Computed values

compound  case  method  remark  result
gaseous Zr(OiPr)4  name: tetraisopropoxozirconium  binary-encounter-Bethe (BEB) theory on Hartree-Fock orbitals with an ωB97M-V threshold  not checked against measurements; Hartree-Fock's electronic state may differ from DFT's  maximum total ionisation cross section by electron impact 41.5 Å²; electron kinetic energy at the ionisation cross-section peak (E_peak) 81 eV
reaction Ni(CH3CH(CH2)CH3)(tmeda)Cl* + H* → Ni(tmeda)Cl* + CH3CH(CH3)CH3* on Al/Ni-terminated NiAl(110)  tmeda: tetramethylethylenediamine  RPBE//rev-vdW-DF2  this method puts whole depositions too far uphill  reaction energy for separately adsorbed reactants and products -1.44 eV
bare Ru(0001)  reaction Hf(NO3)4 → HfN4O12* (with its ring open) at a full inhibitor layer of aniline (bound by aniline → C6H6N* + ½ H2; 1.9 per nm²), less one molecule per cell,, 1.57 nm² cell, gas at 10 Pa  transition-state theory on optB88-vdW//r²SCAN+rVV10  not checked against measurements; from a constrained structure, not a true saddle; with estimated vibrations  lg of the reactive collision probability at the surface at 250 °C 0.0
O-deficient site (V_O) with added N close to the a-HfO2/a-InGa3Zn2O8 interface  0.7 angstroms inside the InGa3Zn2O8 (amorphous) from interface 1  TASK  one site in one model; the glass itself may hold the carrier; includes a wider rearrangement of the stack; the same calculation in HSE06 missed its lab check  ε(+2/+1) − E_VBM, a-InGa3Zn2O8 1.96 eV; ε(+1/-1) − E_VBM, a-InGa3Zn2O8 1.78 eV
gaseous SF6  name: sulfur hexafluoride  CCSD(T)//ωB97X-D3(BJ)  not checked against measurements  VIE 15.78 eV; AIE (cation is a loosely bound fragment complex) 13.95 eV; anion VDE 3.40 eV
amorphous indium gallium zinc oxide with an atomic ratio of In:Ga:Zn = 2:1:1  Zn atom (neighbours O at 1.89, 1.93, 2.03, 2.13 and 2.34 Å; nearest metal Ga at 2.86 Å; 4.34 Å from the defect) at interstitial H (charge 0; as H on metal; nearest metals Ga at 1.9 Å, Zn at 2.6 Å, Ga at 2.7 Å, Ga at 2.8 Å and In at 2.9 Å)  r2SCAN  a learned potential made the glass; the isotropic part lacks core polarization; this form is never the stable one in HSE06  isotropic part of the ⁶⁷Zn hyperfine interaction -6.2 MHz; ⁶⁷Zn HFC tensor principal value of least magnitude -5.1 MHz; principal ⁶⁷Zn HFCC (middle in magnitude) -5.7 MHz; largest-magnitude ⁶⁷Zn A-tensor principal component -7.7 MHz
beta-silicon nitride  vacancy–vacancy defect pair (V(Si)–V(N)), charge 0, spin 1/2, on the N site with 3 Si at a mean 1.73 Å, about Cs symmetry, nucleus: Si with 4 N at 1.71 to 1.75 Å, 1.71 Å from the atom with the most spin, mean of 2 alike  HSE06  -  N↑ − N↓ in the atom's Voronoi cell 0.004 electrons; l = 0 projected spin population in the atom's PAW sphere -0.003 electrons; Np↑ − Np↓ in the atom's PAW sphere -0.006 electrons; Nd↑ − Nd↓ in the atom's PAW sphere 0.008 electrons
gas-phase reaction WOCl4(thf) → WOCl4 + THF  thf: tetrahydrofuran  a collision-limit estimate on CCSD(T)//PBE0-D3(BJ)  not checked against measurements  common logarithm of an upper bound on the high-pressure-limit rate constant in s⁻¹ at 200 °C 9.0; common logarithm of an upper bound on the high-pressure-limit rate constant in s⁻¹ at 300 °C 10.7; common logarithm of an upper bound on the high-pressure-limit rate constant in s⁻¹ at 400 °C 11.9